First-principles data

Cu3TaSe4(110) [P-43m]/InGaAs2(112) [P-4m2] [zincblende (110)] by r2SCAN+rVV10 → work of separation 0.63 J/m², interface dipole 1.68 eV